First-principles data

## single Ir adatom at an Al-substituted A-type step of Ir(111), with every second edge atom replaced by Al
RPBE results
remark: the same calculation in r2SCAN+rVV10 missed its lab check on barriers; the adatom is metastable, as it's lower once it enters or rearranges the surface; the added element's arrangement is assumed
hop barrier on the terrace at the top of the step: 0.357 eV
activation energy for adatom hopping along the foot of the step: 1.245 eV
interlayer hopping barrier E_a, upper step edge → lower terrace: 0.875 eV
ESB for a descending hop (descent transition state relative to terrace transition state): -0.118 eV
step-edge exchange barrier for downward transport, referenced to the adatom at the upper edge: 0.259 eV
E_ES (exchange), descent saddle relative to terrace saddle: -0.734 eV

## one adsorbed Cu atom at a B-type step (triangular microfacet) of Cu(111) with an alternating Cu–Ru step edge
r2SCAN+rVV10 results
remark: this method missed its lab check on barriers; the added element's arrangement is assumed
hop barrier on the terrace at the top of the step: 0.050 eV
activation energy for adatom hopping along the foot of the step: 0.444 eV
interlayer hopping barrier E_a, upper step edge → lower terrace: 0.338 eV
ESB for a descending hop (descent transition state relative to terrace transition state): 0.159 eV
step-edge exchange barrier for downward transport, referenced to the adatom at the upper edge: 0.008 eV
E_ES (exchange), descent saddle relative to terrace saddle: -0.171 eV

## single Mg adatom at a close-packed step of Mo(110)
r2SCAN+rVV10 results
remark: this method missed its lab check on barriers; the slab's magnetism may be an artefact
hop barrier on the terrace at the top of the step: 0.201 eV
activation energy for adatom hopping along the foot of the step: 0.251 eV
interlayer hopping barrier E_a, upper step edge → lower terrace: 0.621 eV
ESB for a descending hop (descent transition state relative to terrace transition state): 0.551 eV

## one adsorbed Rh atom at a B-type step (triangular microfacet) of Rh(111) with an alternating Rh–Ni step edge
RPBE results
remark: the same calculation in r2SCAN+rVV10 missed its lab check on barriers; the program warned about an electronic state; functionals disagree on its spin; the slab's magnetism may be an artefact; the added element's arrangement is assumed
hop barrier on the terrace at the top of the step: 0.177 eV
interlayer hopping barrier E_a, upper step edge → lower terrace: 0.566 eV
step-edge exchange barrier for downward transport, referenced to the adatom at the upper edge: 0.179 eV